| Formula | Space group | Case | Functional | Result |
|---|---|---|---|---|
| Ag₂InSbO₆ | No. 62 | - | r2SCAN+rVV10 | maximum local moment m_max 0.21 Bohr magnetons; saturation magnetic polarisation Js 0.00 T; absolute DOS spin polarization at EF 0.00 % |
| Ni₂Pd₄Cu₃ | No. 139 | double counting: fixed, bands: pbesol, kelvin: 600 | PBEsol+DMFT at 600 K with a fixed double counting | relative DMFT spectral weight of the magnetic ions at the poorer gap edge (taken as 0 for no gap or a gap set by a wide band) 0.00 % |
| CaAl₃P₃ | No. 186 | - | r2SCAN | V/N 21.1 Å³ per atom |
| MnFeO₂(OH) | No. 15 | - | r2SCAN+U+rVV10 | maximum local moment m_max 4.23 Bohr magnetons; saturation magnetic polarisation Js 0.49 T; energy by which FM order is favored over the best competing order -143 meV per magnetic atom |
| Y3TiO6 | P-1 | - | r2SCAN+U | V/N 13.9 Å³ per atom |
| Ni₂Al₂O₅ | No. 12 | - | r2SCAN+U | V/N 9.4 Å³ per atom |
| CuAl₂Sn₂P₅ | No. 5 | - | r2SCAN+rVV10 | E_form -0.35 eV per atom |
| Ag2ScRuO5 | P1 | - | r2SCAN | net magnetic moment μ 0.00 μ_B/atom |
| Zn₃WO₅ | No. 26 | - | r2SCAN | net magnetic moment μ 0.00 μ_B/atom |
| TaW₂Ge | No. 86 | - | r2SCAN | ρ 16.08 g cm⁻³; E_hull (compound itself excluded from the hull) 179 meV per atom; atomisation energy per atom 6.93 eV per atom; DOS(EF) 0.52 per eV per atom |
| VCrAl | No. 156 | - | r2SCAN | ρ 5.05 g cm⁻³; atomisation energy per atom 4.09 eV per atom; DOS(EF) 0.74 per eV per atom |
| V2Mn2Fe2GeSi4 | Ibam | - | r2SCAN | shear modulus of elasticity 102 GPa; elastic modulus 249 GPa |